First-principles data

Task: estimate the RPBE result for cluster of 3 Pd atoms on Pt(111) (lowest-energy structure found, unreacted with the surface) (remark: the same calculation in r2SCAN+rVV10 missed its lab check; this method wrongly makes the bulk metal magnetic).
Answer: energy per atom relative to the bulk metal 0.32 eV

Q: What does RPBE//rev-vdW-DF2 give for the reaction HiPr-amd* → iPr-amd* + H* on Al-terminated NiAl(100) (HiPr-amd: N,N'-diisopropylacetamidine, iPr-amd: N,N'-diisopropylacetamidinate)?
A: The activation barrier from the adsorbed reactant is 1.09 eV and the energy of the transition state relative to the gas-phase reactant is 0.32 eV.

Q: What does ωB97M-V/C-PCM//B3LYP-D4 give for the aqueous oxidation of the Ge-Ge bond of GeH2(GeH3)-GeH3 (a cluster model of germanium) by H2O2 (6 further explicit waters, etchant at 1 mol/L, one-step oxidation) (remark: this method missed its lab check; ωB97M-V's barriers for Ge and SiGe are far above those from measured etch rates)?
A: The Gibbs energy barrier at 25 °C (largest rise from the reactants or any minimum reached first) is 184.8 kJ/mol and the log10 of the Eyring rate per bond in s⁻¹ (25 °C, 1 mol/L of etchant) is -19.6.

Q: What does r2SCAN meta-GGA give for an O atom (bonded to 4 Zn; 3.60 Å from the defect) at an O vacancy (charge +2; the missing O was bonded to 1 Ga and 3 Zn; nearest metals Zn at 2.0 Å, Zn at 2.1 Å, Zn at 2.1 Å, Ga at 2.5 Å and Zn at 3.2 Å) in amorphous oxide with a metal composition of In:Ga:Zn = 1:3:6 (remark: not checked against measurements; a learned potential made the glass; without the cell's charged background, about 0.2 eV higher per unit of positive charge; with the core hole its sign may differ)?
A: The initial-state O 1s binding-energy shift (relative to its element's mean in the defect-free film) is 0.34 eV and the initial-state O 1s binding-energy shift (relative to the same atom without the defect) is -0.12 eV.

Q: What does PBEsol on r2SCAN geometries give for Sn incorporated on the C sublattice (SnC) in TaC (Fm-3m) (Δμi ≤ 0 and vacancy E_f ≥ 0 as the only bounds on the rich limits, no limits from other compounds) (remark: not checked against measurements)?
A: The solution energy (Ta-rich, Sn from bulk Sn) is 7.92 eV and the solution energy (C-rich, Sn from bulk Sn) is 8.35 eV.

Task: estimate the HSE06 hybrid DFT result for a Hf–vacancy defect pair (HfAl–VO) in alpha-Al2O3 (charge -2, spin 1/2, about C1 symmetry, nucleus: O with 4 Al at 1.88 to 1.93 Å, 3.38 Å from the atom with the most spin).
Answer: isotropic ¹⁷O hyperfine coupling a -31.0 MHz, axial ¹⁷O hyperfine coupling b (A∥ = a + 2b) -2.94 MHz, net spin on the atom (in its Voronoi cell) 0.028 electrons, net s spin on the atom (in its PAW sphere) 0.003 electrons and net p spin on the atom (in its PAW sphere) 0.013 electrons

Task: estimate the binary-encounter-Bethe (BEB) theory on Hartree-Fock orbitals with an ωB97M-V threshold result for gaseous VH(NHMe)3 (name: hydridotris(methylamido)vanadium) (remark: not checked against measurements; its ionization threshold is unsure).
Answer: electron-impact ionization rate coefficient (Maxwellian electrons, kT = 2 eV) 5.7e-16 m³/s, electron-impact ionization rate coefficient (Maxwellian electrons, kT = 3 eV) 4.1e-15 m³/s, electron-impact ionization rate coefficient (Maxwellian electrons, kT = 5 eV) 2.5e-14 m³/s and electron-impact ionization rate coefficient (Maxwellian electrons, kT = 10 eV) 1.3e-13 m³/s

Task: estimate the LAK on r2SCAN geometries result for an O atom (neighbours Zn at 1.91 Å (which has 4 O), Zn at 1.99 Å (4 O), In at 2.09 Å (5 O), Zn at 2.13 Å (6 O); 3.18 Å from the defect) at an O vacancy holding one H (charge +1; as H on metal; the missing O was bonded to 1 In and 3 Zn; nearest metals Zn at 2.0 Å, In at 2.2 Å, Zn at 2.3 Å, In at 3.0 Å and Zn at 3.1 Å) in amorphous oxide of In and Zn in the atomic ratio 1:1 (remark: such values missed their lab check; a learned potential made the glass; includes a lasting rearrangement of the glass; the sign means little, as η is near 1).
Answer: quadrupole coupling C_Q of ¹⁷O 1.58 MHz and field-gradient asymmetry η 0.87